According to r²SCAN-L, GaAl$_2$As$_3$ (space group Cm) has a hole mass (harmonic mean over directions) of 0.223 m_e.

At the SOGGA level, SrTiF6 (space group R-3m) (remark: doubtful) shows a hole mass (harmonic mean over directions) of 2.921 m_e.

According to DFT (r2SCAN), a neutral palladium-on-copper antisite defect (next to 8 Cu, 2 Pd and 2 Pt) in PtPdCu$_6$ (space group P4/mmm) (32-atom supercell) has a mean outward shift of the defect site's first shell of neighbours of 0.034 Å and a largest shift of a host atom of 0.078 Å.

At the hybrid DFT (HSE06) level, a (110)-oriented Ba$_2$Ir$_3$O$_8$ surface (space group C2/m) (5.6 Å thick film) shows a density of states within about 0.2 eV of the Fermi level of 0.323 states/eV per atom.

According to DFT (r2SCAN), a zirconium-for-lanthanum substitution in LaYBi (space group I4/mmm) (1-in-10 replacement) has a density of states within about 0.4 eV of the Fermi level of 0.893 states/eV per atom.

According to DFT-PBEsol, Ca$_2$Ag (space group I4/mcm) (remark: without LO-TO splitting) has a highest zone-center phonon of 179 cm⁻¹.

At the DFT-PBEsol level, LaCeCuO4 (space group Cmcm) shows a mean distance from Ce to its 4 nearest neighbours of 2.284 Å.

At the MACE-MPA-0 (machine-learned potential) level, Pd4Ga3Sn (space group R3) shows a volume of 16 Å³ per atom.

According to TM, LaPd$_2$Ga (space group R$\bar{3}$m) (remark: doubtful: it includes the strain energy of another functional's geometry) has a formation energy of -0.8 eV per atom.

At the hybrid DFT (HSE06) level, Ag2CdSnTeS2Se (space group Cm) shows a volume of 28 Å³ per atom.

According to M06-SX, Na$_2$ReI$_6$ (space group P$\bar{3}$1m) (remark: not the ground state) has a largest spin moment on one atom of 0.963 μB.

At the SCAN+rVV10 level, a (110)-oriented CoNiCuAl surface (space group F$\bar{4}$3m) (7.9 Å thick film) shows a density of states within about 0.2 eV of the Fermi level of 0.465 states/eV per atom, a spin polarisation near the Fermi level of -8.98 % and a largest spin moment on one atom of 1.631 μB.